Formula & Theory & Remark & Result \\
\hline
amorphous Ni65Ti35 & r2SCAN meta-GGA & a learned potential made the glass; some cells are partly ordered; this method failed its lab check & total thermal conductivity (T = 600 K) 8.79 W/mK \\
amorphous Ge24Si10Se41Te25 & r²SCAN+rVV10 & a learned potential made the glass & mass density (ρ) 4.43 g/cm^3 \\
amorphous In54Sn30Zn16 oxide & r²SCAN+rVV10 & a learned potential made the glass; this method failed its lab check; its conductivities tend to be low & Allen–Feldman thermal conductivity κ$_{AF}$ at T = 600 K 0.903 W/mK \\
amorphous Al-Te-O (cation ratio Al:Te = 75:25) & r²SCAN+rVV10 & a learned potential made the glass; this method failed its lab check; its conductivities tend to be low & Allen–Feldman thermal conductivity κ$_{AF}$ at T = 600 K 1.17 W/mK \\